Simulation summary

compound, symmetry, case, method, remark, EA [eV]
MgVI4, -, "neutral I-on-V antisite in a sheet, 36-atom cell", HSE, -, 5.09
SrHN, Pnma, "(010) surface, 7.8 Å film", HSE12, -, 1.28
Pt2AgTe3, P-3m1, "(0001) surface, 5.2 Å film", r²SCAN, -, 4.23
SrCaCu2As2, P-3m1, "(11-20) surface, 4.2 Å film", GGA-PBEsol, -, 2.91
(11-20)-oriented Cl6CsSnY surface, #149, slab thickness = 7.2 Å, HSE, -, 2.36
BaPdS2, -, "(110) film, about 11 Å thick, with Pb for the outermost Ba", TASK, -, 3.87
Cl4NaOTa, #12, "isolated sheet, thickness 1 layer", rev-vdW-DF2, -, 5.19
(010)-oriented CrMnO6Y2 surface, #14, slab thickness = 5.6 Å, r2SCAN+rVV10, not the ground state, 3.51